At the HSE06 level, Cs1 Sc1 Se2 (space group P63/mmc, no. 194) shows a calculated minimum direct band gap of 3.00 eV and a calculated band gap with SOC of 2.08 eV.
According to r²SCAN+rVV10, B1 Cu1 Se2 (space group C222, no. 21) has a calculated minimum direct band gap of 1.38 eV.